Computed values

SrBiO3 (space group C2/c), Sn substituting for Bi (site 2 of 2), 1 in 8
functional: SevenNet-l3i5 (machine-learned potential)
ΔE_sub: -1.39 eV

ordered In0.125Ga0.875Te0.375Se0.625 (space group P3m1, No. 156), P_Se (site 3 of 5), 1 in 15
functional: DFT (LDA)
remark: doubtful: it includes the strain energy of another functional's geometry
ΔE_sub: 1.20 eV

ordered Mg0.4Cd0.4Zn0.2S (space group Cm, No. 8), Cu_Zn, 1 in 5
functional: DFT-HSE06
ΔE_sub: 1.99 eV

Ge2As2Te5 (space group P-3m1, No. 164), W_As, 1 in 8
functional: r2SCAN+rVV10
ΔE_sub: 0.91 eV

Hf6PdAs2 (space group P31m, No. 157), Y_Hf (4-fold site), 1 in 18
functional: r2SCAN+SOC
remark: doubtful: it includes the strain energy of another functional's geometry
ΔE_sub: 0.58 eV

BaLa2O4 (space group Fd-3m, No. 227), Sr_Ba, 1 in 4
functional: DFT-r2SCAN
ΔE_sub: 0.01 eV

Cd4Zn2STe5 (space group Cm, No. 8), Se_Te (site 1 of 5), 1 in 15
functional: N12
remark: doubtful: it includes the strain energy of another functional's geometry
ΔE_sub: -0.41 eV

Nb3Au (space group Pm-3n, No. 223), Ir_Nb, 1 in 24
functional: DFT-HSE06
remark: doubtful: it includes the strain energy of another functional's geometry
ΔE_sub: -0.92 eV

In3Ga2Al3P8 (space group Cm), Cd substituting for In (site 2 of 3), 1 in 6
functional: DFT-r2SCAN
ΔE_sub: 1.16 eV

wurtzite BP, Li_B, 1 in 24
functional: DFT-PBEsol
ΔE_sub: 3.53 eV

TlSe-type In0.5Ga0.5Te, Sb_In, 1 in 8
functional: DFT-PBEsol
remark: doubtful: the cell's symmetry or starting geometry may have kept it from a lower structure
ΔE_sub: 1.26 eV

Cd3ZnSe4 (space group P-43m), Al substituting for Zn, 1 in 4
functional: DFT-HSE06
remark: doubtful: it includes the strain energy of another functional's geometry
ΔE_sub: 0.74 eV